compound & symmetry & case & functional & remark & electron band mass [m_0] & observed \\
\hline
C10H4Cl2N4Se4 & P2_1/c, monoclinic & same cell size and shape as C10H4Cl2N4S4 & r2SCAN+D3(BJ)-ATM & - & 0.70 & - \\
SnPb3STe3 & P3m1 & - & TM & doubtful: the cell isn't fully relaxed & 0.33 & - \\
NaBiSTe & R3m & - & r2SCAN meta-GGA & - & 0.20 & - \\
InAl3BN5 & Cm, monoclinic & - & v2-sregTM & - & 0.33 & - \\
Ba2BiTaO6 & R-3 & -2.4% uniaxial strain along [11-20], other dimensions held & r2SCAN meta-GGA & doubtful: the cells may differ in a second way, such as a distortion that only some of them made, so their differences needn't come from the stated change & 0.48 & - \\
Ca4As2HBr & R-3m, rhombohedral & - & r2SCAN meta-GGA & - & 0.62 & - \\
ordered Mg0.5Zn0.5O & P3m1, trigonal & uniaxial [11-20] strain of -3% & LDA+U & - & 0.28 & - \\
LuZrNO2 & Imma, orthorhombic & - & DFT (PBEsol) & - & 0.32 & - \\
I2Br & C2, monoclinic & uniaxial [100] strain of -0.5% & PBEsol+D3(BJ) & - & 0.72 & - \\
anatase TiO2 & I4_1/amd, tetragonal & +0.75% [001]/[110] shear strain & GFN1-xTB (tight binding) & doubtful & 1.05 & unstrained TiO2 (anatase, I41/amd): electron mass = 1 m_e (approximate) \\
C7H3ClN2O2 & P-1, triclinic & ε_biax = +2.25% in the (001) plane, all other strains zero & rVV10 & doubtful & 7.37 & - \\
BiN2F5 & Immm, orthorhombic & - & DFT-LDA & - & 2.01 & - \\
ordered ZnAlSi0.5Ge0.5O4F & C2, monoclinic & - & DFT (PBEsol) & - & 0.37 & - \\
NaHgN3O6 & R3 & - & DFT (PBEsol) & doubtful: two programs disagree under PBEsol & 0.36 & - \\
PtSn3S6Se2 & C2, monoclinic & - & DFT-LDA & doubtful & 0.40 & - \\
ordered Bi2S1.5Te1.5 & Cm, monoclinic & - & rev-vdW-DF2 & doubtful: it relaxed to a cell whose proportions differ from the given one's by over 8% & 0.20 & - \\
Sc2GeSe4 & Fd-3m, cubic & - & DFT (PBEsol) & - & 0.56 & - \\
BaSbO3 & C2/m & +0.75% uniaxial strain along [001] & r2SCAN meta-GGA & doubtful & 0.27 & - \\
C6H2B2Cl2Te4 & P-1, triclinic & at a pressure of 2 GPa & optB88-vdW & - & 0.69 & - \\
RbTaO3 & Pm-3m, cubic & same cell size and shape as KTaO3 & rev-vdW-DF2 & - & 0.39 & - \\
SnH3BrClF & Pnma, orthorhombic & - & r2SCAN+rVV10 & doubtful & 2.95 & - \\
Cs2PbF2Cl4 & I4/mmm, tetragonal & - & SCAN & - & 0.80 & - \\
SrAg2Se2 & C2/c & - & HSE06 hybrid DFT & - & 0.20 & - \\
Cd6S5Se & P31m, trigonal & - & DFT (PBEsol) & - & 0.11 & - \\